DFT results

crystal; symmetry; system; functional; remark; result
Mo2N; I41/amd; free-standing 0.37 nm thick (101) film, 6 atomic layers, both faces Mo-terminated and cut 0.94 Å above the next Mo/N layer; PBEsol on rescaled r²SCAN geometries; -; "largest atomic magnetic moment 0.18 μB; lowest atomic magnetic moment (negative if opposed to the largest) 0.00 μB; net sum of the atomic magnetic moments (per 6-atom cell) 0.52 μB"
Ta; Im-3m; free-standing 0.75 nm diameter [111] nanowire, 7 atoms per period; RPBE on rescaled r²SCAN geometries; functionals differ widely on its moments; largest atomic magnetic moment 0.00 μB
Fe; Im-3m; cleavage through a sheet of Ge on Fe sites in the (110) plane, Ge areal density 4.55 nm⁻², i.e. 1 per 4 in-plane primitive cells, uncharged cell, interlayer spacing 1.97 Å at the cut; GGA-PBEsol; -; "largest atomic magnetic moment (at a rigid opening of 0.25 Å) 2.38 μB; largest atomic magnetic moment (at a rigid opening of 0.45 Å) 2.45 μB; largest atomic magnetic moment (at a rigid opening of 0.53 Å) 2.47 μB; largest atomic magnetic moment (at a rigid opening of 0.65 Å) 2.50 μB; largest atomic magnetic moment (at a rigid opening of 0.9 Å) 2.53 μB; largest atomic magnetic moment (at a rigid opening of 1.4 Å) 2.55 μB"
Ru; P63/mmc; free-standing 1.15 nm diameter [10-10] nanowire, 36 atoms per period; RPBE on rescaled r²SCAN geometries; functionals differ widely on its moments; "largest atomic magnetic moment 0.64 μB; lowest atomic magnetic moment (negative if opposed to the largest) -0.02 μB; net sum of the atomic magnetic moments (per 36-atom cell) 4.02 μB"
Rh; Fm-3m; free-standing 0.38 nm thick (100) film, number of atomic layers N = 2; PBEsol on rescaled r²SCAN geometries; functionals differ widely on its moments; "largest atomic magnetic moment 0.22 μB; net sum of the atomic magnetic moments (per 2-atom cell) 0.44 μB"
Ir; Fm-3m; free-standing 0.68 nm thick (110) film, 5 atomic layers thick, top surface covered by an ordered chlorine overlayer at 9.5 atoms nm⁻²; RPBE on rescaled r²SCAN geometries; functionals differ widely on its moments; largest atomic magnetic moment 0.00 μB
Os; P63/mmc; free-standing 0.96 nm diameter [2-1-10] nanowire, 14 atoms per period; RPBE on rescaled r²SCAN geometries; functionals differ widely on its moments; largest atomic magnetic moment 0.00 μB
NbAs; I41md; free-standing 0.68 nm thick (112) film, Nb-terminated upper face, dissimilar lower face, 6 atomic layers; RPBE on rescaled r²SCAN geometries; functionals differ widely on its moments; "largest atomic magnetic moment 0.83 μB; lowest atomic magnetic moment (negative if opposed to the largest) -0.02 μB; net sum of the atomic magnetic moments (per 12-atom cell) 2.90 μB"